Calculated properties

Within r2SCAN with half a core hole, an O atom (neighbours Zn at 1.90 Å (which has 4 O), Zn at 2.04 Å (4 O), In at 2.11 Å (6 O), In at 2.21 Å (6 O)) in amorphous ternary oxide containing indium and zinc in a mole ratio of 1 to 1 (defect-free, quenched sample 1, 1 eV broadening, energy scale calibrated to ZnO's measured peak) (remark: such values missed their lab check; a learned potential made the glass) is found to have an O K-edge onset energy (σ = 0.25 Mb) of 531.59 eV, a center of gravity of the O K-edge absorption from 528 to 548 eV of 538.86 eV, a position of the 1st of 2 absorption peaks at the O K edge of 535.2 eV and a photon energy of O K-edge absorption peak 2 of 2 of 538.2 eV.
An O atom (neighbours Zn at 1.95 Å (which has 4 O), In at 2.01 Å (4 O), In at 2.09 Å (5 O)) in a-InGaZnO<sub>4</sub> (cooling rate 3 K/ps) (defect-free, quenched sample 2, 1 eV broadening, energy scale calibrated to ZnO's measured peak) was studied in r2SCAN with half a core hole (remark: such values missed their lab check; a learned potential made the glass), where its O K-edge onset energy (σ = 0.25 Mb) equals 531.06 eV, its center of gravity of the O K-edge absorption from 528 to 548 eV equals 538.33 eV, its position of the 1st of 3 absorption peaks at the O K edge equals 532.9 eV, its photon energy of O K-edge absorption peak 2 of 3 equals 535.3 eV and its O K-edge XANES peak position (peak 3 of 3) equals 539.0 eV.